Calculations on the ligand transfer F* + SiHCl(CH3)2 → Cl* + SiHF(CH3)2, which hands Cl to a top Hf atom (originally bonded to 5 F and 1 O) on amorphous HfO2 with 6.7 F per nm² (1.19 nm² cell) with rev-vdW-DF2//r2SCAN+rVV10 (remark: not checked against measurements; one patch of a glass that a learned potential made; the surface is metastable, as it has a lower form) yield an initial-state adsorption energy E_ads (negative values indicate binding) of -0.85 eV, a reaction energy from the separated reactants to the separated products of -0.10 eV, a ΔE_rxn (separated reactants → adsorbed products, before desorption) of -0.53 eV and a desorption energy of the product molecule of 0.43 eV.
With transition-state theory on HSE06-D3(BJ)//r2SCAN+rVV10, we obtain for the reaction O-H* + HfCp(NMe2)3 → O-Hf(C5H5)(NMe2)2* + HNMe2 (HfCp(NMe2)3 = (cyclopentadienyl)tris(dimethylamido)hafnium) at a full inhibitor layer of trimethoxy(propyl)silane (bound by Si(nPr)(OMe)3 + H* → SiC5H13O2* + CH4O; 2.8 per nm²) on amorphous SiO2 with 4.1 OH/nm² (1.45 nm² cell, gas at 10 Pa) (remark: not checked against measurements; a higher saddle may lie on the way; a spectator ligand has slipped on or left its metal; no saddle was found; one patch of a glass that a learned potential made; the products lie above the transition state; the slab has a lower form; with estimated vibrations) a base-10 logarithm of the per-site net rate in s⁻¹ at 150 °C, assuming no competing reactions of -36.1, a base-10 logarithm of the per-site net rate in s⁻¹ at 250 °C, assuming no competing reactions of -30.0 and a base-10 logarithm of the per-site net rate in s⁻¹ at 350 °C, assuming no competing reactions of -25.8.
Calculations on a pair of neutral C and S atoms in vacuum (lowest electronic state found, relative to the separate atoms) with scalar-relativistic CCSD(T) (remark: not checked against measurements) yield an interaction energy at a separation of 0.07 Å of 12351.0 eV, an interaction energy at a separation of 0.1 Å of 7318.5 eV, an interaction energy at a separation of 0.125 Å of 5148.4 eV, an interaction energy at a separation of 0.2 Å of 2319.9 eV, an interaction energy at a separation of 0.25 Å of 1512.0 eV and an interaction energy at a separation of 0.3 Å of 1018.0 eV.
Calculations on Si–N bond scission by N(CH3)4⁺/OH⁻ in water for the Si(OH)3-NH2 cluster model of silicon nitride (3 further explicit waters, etchant at 1 mol/L, its parts already together, associative path) with r2SCAN-D4/SMD//B3LYP-D4 (remark: this method missed its lab check) yield a ΔG of the reactant complex vs. separated reactants (25 °C) of -16.9 kJ mol⁻¹, a ΔG_TS1 relative to the sum of the isolated reactants (Si–O bond making, T = 25 °C) of 35.3 kJ mol⁻¹, a Gibbs free energy at 25 °C of adduct intermediate Int1 referenced to the infinitely separated reactants of 17.1 kJ mol⁻¹, a Gibbs free energy of the second transition state (H transfer) relative to the separated reactants at 25 °C of 16.2 kJ mol⁻¹, a relative free energy at 25 °C of the adduct formed as the second intermediate, with the sum of the isolated reactants set to zero of -6.8 kJ mol⁻¹ and a relative free energy ΔG of the adduct INT3 at 25 °C with the separated reactants as reference of -12.4 kJ mol⁻¹.
Calculations on Ru(acac)2(CO)2 adsorbed on Ru(0001) (acac: acetylacetonate) with detailed balance with unit sticking on r2SCAN+rVV10//rev-vdW-DF2 (remark: the same calculation in rev-vdW-DF2 missed its lab check on binding energies) yield a log₁₀ of the desorption rate coefficient in s⁻¹ at 200 °C of -18.8, a log₁₀ of the desorption rate coefficient in s⁻¹ at 300 °C of -11.7 and a log₁₀ of the desorption rate coefficient in s⁻¹ at 400 °C of -6.8.
With HSE06 on r2SCAN geometries, we obtain for a Ga atom (neighbours O at 1.82, 1.86 and 1.94 Å; nearest metal Zn at 2.83 Å; 1.87 Å from the defect) with the most spin in its sphere at an O vacancy (charge +1; the missing O was bonded to 1 Ga and 2 Zn; nearest metals Ga at 1.9 Å, Zn at 2.3 Å, Zn at 2.3 Å, Zn at 3.1 Å and In at 3.7 Å) in low-density amorphous structure of InGaZnO4 at 5.24 grams per cubic centimetre (remark: not checked against measurements; a learned potential made the glass; this method's Ga and In couplings were 30 to 70% too small in two measured radicals; the isotropic part lacks core polarization; this form is never the stable one in HSE06) an isotropic ⁶⁹Ga hyperfine interaction A_iso of 2855 MHz, a smallest-magnitude principal component of the ⁶⁹Ga HFC tensor of 2779 MHz, an intermediate-magnitude principal value of the ⁶⁹Ga hyperfine tensor of 2781 MHz and a ⁶⁹Ga hyperfine coupling Azz (largest-magnitude principal value) of 3005 MHz.
Calculations on a C atom (in C6H6N; bonded to N and 2 C) of the adsorbed product of the step aniline → NHPh* + H* (aniline dissociates at a bond to H) on bare Cu(111) (coverage 1.14 per nm²) with RPBE ΔSCF on r2SCAN+rVV10 geometries (remark: not checked against measurements; the product may have lower forms) yield a core-level C 1s binding-energy shift (relative to C bonded to N and 2 C in gaseous aniline, after adding the adsorbate-free surface's work function) of -1.29 eV.
With r²SCAN, we obtain for a stack of monoclinic HfO2(010) between TiN(001) electrodes with 3.7 more O per nm² (interface 1) (remark: one small model of the interface; the same calculation in HSE06 failed its lab check on electron barriers) a metal/oxide valence band offset, EF − EV(oxide) of 2.87 eV.
With r2SCAN on HSE06 geometries, we obtain for Mn on Ga's site in beta-Ga2O3 [C2/m] (charge 0, spin 2, on the Ga site with 6 O at a mean 2.00 Å, about C1 symmetry, nucleus: Ga with 4 O at 1.81 to 1.87 Å, 3.35 Å from the atom with the most spin) (remark: the isotropic part lacks core polarization; in a test radical the isotropic part was over 25% off the all-electron value) a Fermi contact term for ⁶⁹Ga of 10.1 MHz and a ⁶⁹Ga anisotropic hyperfine parameter b (A∥ = a + 2b) of 0.57 MHz.
Calculations on adsorbed MoO2I2 on Si-terminated Mo3Si(110) with RPBE//rev-vdW-DF2 (remark: the same calculation in rev-vdW-DF2 missed its lab check on binding energies) yield a harmonic-oscillator adsorption free energy at 10 Pa, 200 °C of -0.27 eV, a harmonic-oscillator adsorption free energy at 10 Pa, 300 °C of 0.04 eV and a harmonic-oscillator adsorption free energy at 10 Pa, 400 °C of 0.34 eV.
With HSE06 on r2SCAN geometries, we obtain for an O atom (bonded to 1 In and 2 Ga; 3.17 Å from the defect) at an O vacancy (charge +2; the missing O was bonded to 1 In and 2 Ga; nearest metals Ga at 1.9 Å, In at 2.5 Å, Ga at 2.7 Å, In at 3.4 Å and Ga at 3.5 Å) in amorphous In-Ga oxide (In:Ga = 1:1) (remark: such values missed their lab check; a learned potential made the glass; includes a lasting rearrangement of the glass) a ¹⁷O QCC (C_Q) of 5.06 MHz.
With r2SCAN+rVV10, we obtain for MeOH adsorbed on a free monolayer of WS2 (coverage 0.72 per nm², intact) an adsorbate charge state from Bader charge analysis (net charge, electron gain negative) of 0.00 e and a shift in the local vacuum level above the surface upon adsorption of -0.19 eV.